{"formula": "La2NBr2", "sg": "R-3m", "xc": "r2SCAN+rVV10", "average volume per atom [Å³/atom]": 26}